Simulation summary

According to r²SCAN+U, MnCu₂YSr₂O₇ (Ima2, #46) has an Y 4d orbital occupancy per atom of 1.2, an occupied Y 4d band center relative to the valence band maximum of -3.64 eV, a Cu 3d orbital occupancy per atom of 9.2, an occupied Cu 3d band center relative to the valence band maximum of -3.94 eV, a Mn 3d orbital occupancy per atom of 5.0 and an occupied Mn 3d band center relative to the valence band maximum of -3.32 eV.
According to r²SCAN+rVV10, C₁₄H₁₃IN₂O₃ (P-1, #2) has a C 2p orbital occupancy per atom of 2.8, an occupied C 2p band center relative to the valence band maximum of -5.34 eV, a H 1s orbital occupancy per atom of 0.7, an occupied H 1s band center relative to the valence band maximum of -5.93 eV, an O 2p orbital occupancy per atom of 4.2 and an occupied O 2p band center relative to the valence band maximum of -4.39 eV.
According to r²SCAN, Ti3NbZn2 (P4/mmm) has a Ti 3d orbital occupancy per atom of 3.0, an EF-referenced center of mass of the occupied Ti 3d partial DOS of -1.31 eV, a Nb 4d orbital occupancy per atom of 4.5, an EF-referenced center of mass of the occupied Nb 4d partial DOS of -1.51 eV, a Zn 3d orbital occupancy per atom of 9.9 and an EF-referenced center of mass of the occupied Zn 3d partial DOS of -7.26 eV.
At the r²SCAN level, CuPdMgLa (R3m, #160) shows a La 5d orbital occupancy per atom of 2.4, an EF-referenced center of mass of the occupied La 5d partial DOS of -2.14 eV, a La 4f orbital occupancy per atom of 0.2, an EF-referenced center of mass of the occupied La 4f partial DOS of -2.15 eV, a Pd 4d orbital occupancy per atom of 9.4 and an EF-referenced center of mass of the occupied Pd 4d partial DOS of -3.32 eV.
According to r²SCAN+rVV10, Sn₂Cs₄Te₇ (C2/c, #15) has a Cs 5p orbital occupancy per atom of 6.0, an occupied Cs 5p band center relative to the valence band maximum of -8.06 eV, a Sn 5s orbital occupancy per atom of 1.4, an occupied Sn 5s band center relative to the valence band maximum of -7.47 eV, a Sn 5p orbital occupancy per atom of 2.3 and a Te 5s orbital occupancy per atom of 1.8.
At the r²SCAN level, Ni6Cu2Al (P42/mnm) shows a Ni 3d orbital occupancy per atom of 8.9, an EF-referenced center of mass of the occupied Ni 3d partial DOS of -1.87 eV, a Cu 3d orbital occupancy per atom of 9.7, an EF-referenced center of mass of the occupied Cu 3d partial DOS of -3.23 eV, an Al 3p orbital occupancy per atom of 2.6 and an EF-referenced center of mass of the occupied Al 3p partial DOS of -4.33 eV.
According to r²SCAN, Tl₂IrNaH₆ (P-3m1, #164) has a H 1s orbital occupancy per atom of 1.2 and an occupied H 1s band center relative to the valence band maximum of -2.98 eV.
According to r²SCAN+rVV10, ZnCa₂Sb₂ (P2₁/c, #14) has a Zn 3d orbital occupancy per atom of 10, an occupied Zn 3d band center relative to the valence band maximum of -7.79 eV, a Sb 5s orbital occupancy per atom of 1.8, an occupied Sb 5s band center relative to the valence band maximum of -9.27 eV, a Sb 5p orbital occupancy per atom of 4.8 and an occupied Sb 5p band center relative to the valence band maximum of -2.20 eV.
At the r²SCAN level, CuAl (P213) shows a Cu 3d orbital occupancy per atom of 9.7, an EF-referenced center of mass of the occupied Cu 3d partial DOS of -4.29 eV, an Al 3p orbital occupancy per atom of 2.5 and an EF-referenced center of mass of the occupied Al 3p partial DOS of -4.54 eV.
According to r²SCAN+rVV10, NpSr₂K₃S₆ (C2/m, #12) has a K 3p orbital occupancy per atom of 6.0, an occupied K 3p band center relative to the valence band maximum of -13.03 eV, a Np 6d orbital occupancy per atom of 2.6, a Np 5f orbital occupancy per atom of 3.9, an occupied Np 5f band center relative to the valence band maximum of -0.99 eV and a S 3p orbital occupancy per atom of 5.0.
According to r²SCAN+rVV10, SnSb₂O₃Br₂ (P2₁/m, #11) has a Sb 5p orbital occupancy per atom of 1.6, an occupied Sb 5p band center relative to the valence band maximum of -3.80 eV, an O 2p orbital occupancy per atom of 5.0, an occupied O 2p band center relative to the valence band maximum of -3.74 eV, a Br 4p orbital occupancy per atom of 5.4 and an occupied Br 4p band center relative to the valence band maximum of -1.75 eV.
According to r²SCAN, Ga₄ZnAu (P222, #16) has an Au 5d orbital occupancy per atom of 9.5, an EF-referenced center of mass of the occupied Au 5d partial DOS of -5.50 eV, a Zn 3d orbital occupancy per atom of 9.9, an EF-referenced center of mass of the occupied Zn 3d partial DOS of -8.01 eV, a Ga 4s orbital occupancy per atom of 1.3 and an EF-referenced center of mass of the occupied Ga 4s partial DOS of -5.96 eV.
According to r²SCAN, AuInSn (P42/mmc) has an Au 5d orbital occupancy per atom of 9.6, an EF-referenced center of mass of the occupied Au 5d partial DOS of -5.48 eV, an In 5s orbital occupancy per atom of 1.3, an EF-referenced center of mass of the occupied In 5s partial DOS of -5.52 eV, an In 5p orbital occupancy per atom of 2.0 and an EF-referenced center of mass of the occupied In 5p partial DOS of -3.93 eV.
According to r²SCAN, AlTl₂LiF₆ (Fm-3m, #225) has a Tl 6s orbital occupancy per atom of 1.8, an occupied Tl 6s band center relative to the valence band maximum of -1.66 eV, a Tl 6p orbital occupancy per atom of 0.4, an occupied Tl 6p band center relative to the valence band maximum of -3.69 eV, an Al 3p orbital occupancy per atom of 0.6 and an occupied Al 3p band center relative to the valence band maximum of -4.83 eV.
According to r²SCAN+rVV10, YbNaSe₂ (P6₃/mmc, #194) has an Yb 5d orbital occupancy per atom of 2.0, an Yb 4f orbital occupancy per atom of 13.3, an EF-referenced center of mass of the occupied Yb 4f partial DOS of -1.48 eV, a Se 4p orbital occupancy per atom of 4.8 and an EF-referenced center of mass of the occupied Se 4p partial DOS of -1.79 eV.
At the r²SCAN level, ZnRh₂CaSr (Imm2, #44) shows a Rh 4d orbital occupancy per atom of 8.9, an EF-referenced center of mass of the occupied Rh 4d partial DOS of -1.70 eV, a Zn 3d orbital occupancy per atom of 10 and an EF-referenced center of mass of the occupied Zn 3d partial DOS of -6.92 eV.
At the r²SCAN level, Sc₃O₃Se (R-3, #148) shows a Sc 3d orbital occupancy per atom of 1.3, an occupied Sc 3d band center relative to the valence band maximum of -4.96 eV, an O 2p orbital occupancy per atom of 5.0, an occupied O 2p band center relative to the valence band maximum of -5.84 eV, a Se 4p orbital occupancy per atom of 4.8 and an occupied Se 4p band center relative to the valence band maximum of -3.95 eV.
At the r²SCAN+U level, CoRaTeO₆ (C2, #5) shows a Co 3d orbital occupancy per atom of 6.9, an occupied Co 3d band center relative to the valence band maximum of -3.15 eV, a Te 5s orbital occupancy per atom of 0.7, an occupied Te 5s band center relative to the valence band maximum of -9.06 eV, a Te 5p orbital occupancy per atom of 1.2 and an occupied Te 5p band center relative to the valence band maximum of -5.01 eV.
At the r²SCAN+U level, Ba2FeAs2O6 (C2/m) shows an As 4p orbital occupancy per atom of 1.8, an occupied As 4p band center relative to the valence band maximum of -4.63 eV, an O 2p orbital occupancy per atom of 5.1 and an occupied O 2p band center relative to the valence band maximum of -3.45 eV.
According to r²SCAN+rVV10, PaCaNaS₄ (Imma, #74) has a Pa 6d orbital occupancy per atom of 2.7, a Pa 5f orbital occupancy per atom of 1.7, an occupied Pa 5f band center relative to the valence band maximum of -1.01 eV, a S 3p orbital occupancy per atom of 4.7 and an occupied S 3p band center relative to the valence band maximum of -1.45 eV.
At the r²SCAN level, CoTiSi (P-62m, #189) shows a Ti 3d orbital occupancy per atom of 3.0, an EF-referenced center of mass of the occupied Ti 3d partial DOS of -2.21 eV, a Co 3d orbital occupancy per atom of 7.9, an EF-referenced center of mass of the occupied Co 3d partial DOS of -2.14 eV, a Si 3p orbital occupancy per atom of 3.2 and an EF-referenced center of mass of the occupied Si 3p partial DOS of -3.65 eV.
At the r²SCAN level, ZnScCrS4 (Imma) shows a Zn 3d orbital occupancy per atom of 10, an occupied Zn 3d band center relative to the valence band maximum of -6.49 eV, a Sc 3d orbital occupancy per atom of 1.6, a Cr 3d orbital occupancy per atom of 4.6, an occupied Cr 3d band center relative to the valence band maximum of -2.03 eV and a S 3p orbital occupancy per atom of 4.9.
At the r²SCAN+rVV10 level, SnIn₂BiTe₄ (P2/m, #10) shows a Bi 6s orbital occupancy per atom of 2.0, an EF-referenced center of mass of the occupied Bi 6s partial DOS of -11.22 eV, a Bi 6p orbital occupancy per atom of 2.7, an EF-referenced center of mass of the occupied Bi 6p partial DOS of -3.66 eV, an In 5s orbital occupancy per atom of 1.6 and an EF-referenced center of mass of the occupied In 5s partial DOS of -4.28 eV.
At the r²SCAN level, In2Ga6Al (Cmmm) shows an In 5s orbital occupancy per atom of 1.2, an EF-referenced center of mass of the occupied In 5s partial DOS of -4.69 eV, an In 5p orbital occupancy per atom of 1.7, an EF-referenced center of mass of the occupied In 5p partial DOS of -4.25 eV, a Ga 4s orbital occupancy per atom of 1.2 and an EF-referenced center of mass of the occupied Ga 4s partial DOS of -5.62 eV.